Computed values

* MgK$_{2}$H$_{3}$F in Immm, (100) face, d$_{slab}$ = 9.9 Å: DFT (LDA) (remark: doubtful: it includes the strain energy of another functional's geometry) surface energy per unit area 0.50 J/m²